1. reaction Ti(CH3CH(CH3)O)4(g) + 4 SiHCl3(g) → TiSi2(s) + 2 SiCl4(g) + 4 CH3C(CH3)O(g) + 2 H2(g) + 4 HCl(g): ωB97M-V with measured sublimation enthalpies and rev-vdW-DF2's formation energy of the solid (remark: this method missed its lab check) reaction enthalpy at 298 K 7.37 eV
2. the reaction Ir(MeCp)(cod)(g) + 127/8 O2(g) → Ir(s) + 14 CO2(g) + 23/4 H2(g) + 15/4 H2O(g), cod: 1,5-cyclooctadiene: CCSD(T) with measured sublimation enthalpies reaction enthalpy at 298 K -68.52 eV
3. reaction Rh(acac)3(g) + 24 O3(g) → Rh(s) + 15 CO2(g) + 21/2 H2(g) + 24 O2(g), acac: acetylacetonate: ωB97M-V with measured sublimation enthalpies (remark: this method missed its lab check) reaction enthalpy at 298 K -94.03 eV
4. reaction Ti(N(CH3)2)2Cl2(g) + 11/3 [Al(CH3)2Cl]2(g) + 9/2 H2(g) → Al3Ti(s) + 11/3 Al(CH3)Cl2(g) + 2/3 AlCl3(g) + 2 CH3NCH2(g) + 11 CH4(g): ωB97M-V with measured sublimation enthalpies and rev-vdW-DF2's formation energy of the solid (remark: this method missed its lab check) reaction enthalpy at 298 K 0.84 eV
5. reaction 1/2 [RhCl(CO)2]2(g) + 2 AlI3(g) → RhAl(s) + AlClI2(g) + 2 CO(g) + 2 I2(g): ωB97M-V with measured sublimation enthalpies and rev-vdW-DF2's formation energy of the solid (remark: this method missed its lab check) reaction enthalpy at 298 K 1.45 eV
6. molybdenum film growth reaction MoO$_{2}$F$_{2}$(g) + 3 CH$_{3}$CH(CH$_{3}$)OH(g) → Mo(s) + 3 CH$_{3}$C(CH$_{3}$)O(g) + 2 H$_{2}$O(g) + 2 HF(g): ωB97M-V with measured sublimation enthalpies (remark: this method missed its lab check) reaction enthalpy at 298 K 0.66 eV
7. reaction Ru(CH2CHCH2)2(cod)(g) + 3/2 CH3OH(g) → Ru(s) + 14/3 CH3CHCH2(g) + 3/2 CO(g), cod: 1,5-cyclooctadiene: CCSD(T) with measured sublimation enthalpies reaction enthalpy at 298 K 0.20 eV
8. NiSi$_{2}$(s) growth from Ni(CO)$_{4}$ and Si$_{2}$H$_{6}$ vapors with 4 CO and 3 H$_{2}$ as gaseous by-products per formula unit: CCSD(T) with measured sublimation enthalpies and rev-vdW-DF2's formation energy of the solid reaction enthalpy at 298 K 0.07 eV
9. the reaction CoCp(CO)2(g) + 5/2 H2(g) → Co(s) + CH3CHCH2(g) + C2H4(g) + 2 CO(g): ωB97M(2) with measured sublimation enthalpies (remark: the same calculation in ωB97M-V missed its lab check) reaction enthalpy at 298 K 2.28 eV
10. reaction 3 Rh(C2H4)2Cp(g) + 2 Si2H6(g) → Rh3Si4(s) + 3 CpH(g) + 6 C2H4(g) + 9/2 H2(g): ωB97M-V with measured sublimation enthalpies and rev-vdW-DF2's formation energy of the solid (remark: this method missed its lab check) reaction enthalpy at 298 K -6.66 eV
11. MoBr$_{4}$(g) + 8 SiH$_{3}$Cl(g) → MoSi$_{2}$(s) + 2 SiBr$_{2}$(g) + 4 SiCl$_{2}$(g) + 12 H$_{2}$(g): CCSD(T) with measured sublimation enthalpies and rev-vdW-DF2's formation energy of the solid reaction enthalpy at 298 K 3.70 eV
12. reaction 3 Ni(iPr-dad)2(g) + 1/2 [AlCl3]2(g) → Ni3Al(s) + 6 CH3CCH(g) + 9 C2H2(g) + 12 HCN(g) + 39/2 H2(g) + 3 HCl(g), iPr-dad: 1,4-diisopropyl-1,4-diazabutadiene: ωB97M(2) with measured sublimation enthalpies and rev-vdW-DF2's formation energy of the solid (remark: the same calculation in ωB97M-V missed its lab check) reaction enthalpy at 298 K 53.00 eV
13. reaction IrH(PF3)4(g) + 2 SiH2I2(g) → IrSi(s) + SiI4(g) + 4 PF3(g) + 5/2 H2(g): ωB97M-V with measured sublimation enthalpies and rev-vdW-DF2's formation energy of the solid (remark: this method missed its lab check) reaction enthalpy at 298 K 0.95 eV
14. reaction Co(acac)2(g) + 2 SiH3N(CH3)2(g) → CoSi2(s) + 2 CH3NCH2(g) + 3 C2H2(g) + 4 CO(g) + 8 H2(g), acac: acetylacetonate: ωB97M-V with measured sublimation enthalpies and rev-vdW-DF2's formation energy of the solid (remark: this method missed its lab check) reaction enthalpy at 298 K 11.98 eV
15. NiSi(s) growth from Ni(PF$_{3}$)$_{4}$ and SiH$_{2}$Cl$_{2}$ vapors with 4 PF$_{3}$ and 2 HCl as gaseous by-products per formula unit: ωB97M(2) with measured sublimation enthalpies and rev-vdW-DF2's formation energy of the solid (remark: the same calculation in ωB97M-V missed its lab check) reaction enthalpy at 298 K 4.10 eV
16. reaction ScCp2Cl(g) + 2 [Al(N(CH3)2)3]2(g) → Al3Sc(s) + AlCl(g) + 12 CH3NCH2(g) + 5 C2H2(g) + 6 H2(g): ωB97M-V with measured sublimation enthalpies and rev-vdW-DF2's formation energy of the solid (remark: this method missed its lab check) reaction enthalpy at 298 K 33.56 eV